Formula  Symmetry  Case  Theory  Formation energy per atom [eV/atom]
HSi  P-3m1, trigonal  sheet, layer number N = 1  rev-vdW-DF2  0.10